Computed values

According to DFT (r2SCAN), the (100) face of FePt₃ (I4/mmm) (7.7 Å thick) has a magnetic moment of 1.1 μB per atom.

According to MACE-MPA-0 (machine-learned potential), Ti₈Pb₃SiN₄ (R3̄m) has a bulk modulus of 137 GPa.

According to hybrid DFT (HSE06), the (010) face of RuSb (Pnma) (5.7 Å thick) has a density of states within about 0.4 eV of the Fermi level of 0.634 states/eV per atom.

According to DFT (PBEsol), a neutral vacancy on the Sc sublattice in CaSc₂Cu₉ (C2/m) (36-site supercell) (remark: doubtful: the k-mesh, or the interpolation on it, may be too coarse) has a density of states within about 0.4 eV of the Fermi level of 0.581 states/eV per atom.

According to DFT (PBEsol), the (010) face of brannerite (UTi₂O₆) (5.6 Å thick) has an electron affinity of 3.6 eV.

According to hybrid DFT (HSE06), the (110) surface of NaO (Cmce) (10.7 Å film) has a mean distance to the nearest neighbour of 1.889 Å, a distance between the film's outermost nuclei of 9.336 Å and a shortest distance between two atoms of 1.490 Å.

According to DFT (r2SCAN), a neutral vanadium self-interstitial in V₅P₃ (P6₃/mcm) (32-site supercell) (remark: doubtful: the result may have an error that comes from the set-up or the analysis) has a largest shift of a host atom of 1.694 Å.

According to DFT (r2SCAN), the (110) face of MgRh₂Al (P4/mmm) (6.4 Å thick) (remark: doubtful) has a density of states within about 0.2 eV of the Fermi level of 0.556 states/eV per atom.

At the DFT (r2SCAN) level, KLaTi₂O₆ (P4/mmm) shows a lattice constant a of 3.906 Å and a lattice constant c of 7.840 Å.

According to DFT (PBEsol), Re substituting for Cu in stannite Cu2ZnSiTe4 (I-42m) (1 in 10) (remark: doubtful: the moment doesn't fit the electron count, so bands are partly filled on this k-mesh) has a net spin moment of the cell of 1.5 μB and a largest spin moment on one atom of 0.602 μB.

At the r2SCAN+SOC level, the (110) face of YHf₄Ru₅ (P4/mmm) (9.1 Å thick) (remark: doubtful: it includes the strain energy of another functional's geometry) shows a surface energy of 2.4 J/m².

According to PET-OMat-S (machine-learned potential), CaZn₂AlSi (Imm2) has a formation energy of -0.3 eV per atom.

According to HSEsol, the (001) face of Sb₅Se₈ (F4̄3m) (17.5 Å thick) (remark: doubtful: it includes the strain energy of another functional's geometry) has a surface energy of 0.1 J/m².

At the DFT (PBEsol) level, the (100) face of MnFe₇ (I4/mmm) (5.9 Å thick) (remark: doubtful) shows a magnetic moment of 1.8 μB per atom.

According to mBEEF, C substituting for N in pyrite-type GeN2 (Pa-3) (1 in 16) (remark: doubtful: it includes the strain energy of another functional's geometry) has a substitution energy of 1.4 eV.

According to DFT (r2SCAN), the (110) surface of Hf3Zr2C2N3 (I4mm) (9.1 Å film) has a mean distance to the nearest neighbour of 2.199 Å, a distance between the film's outermost nuclei of 7.012 Å and a shortest distance between two atoms of 2.080 Å.